Calculated properties

formula & space group & case & functional & remark & quadrupole coupling eQVzz/h of ²⁷Al [MHz] & net spin on the atom (in its Voronoi cell) [electrons] \\
\hline
θ-aluminium oxide & - & F_O-H_i, charge -1, spin 1/2, on the O site with 3 Al at a mean 1.83 Å, about C1 symmetry, nucleus: Al with 3 O at 1.76 to 1.80 Å and 1 F at 1.93 Å, with the most spin & r2SCAN on HSE06 geometries & this charge is never the stable one & 11.6 & 0.327 \\
wurtzite AlN & P63mc & S on N's site next to a vacancy of N, charge +1, spin 1/2, about C1 symmetry, nucleus: Al with 4 N at 1.88 to 1.89 Å, 6.02 Å from the atom with the most spin & DD-PBE0 on HSE06 geometries & - & 2.30 & 0.007 \\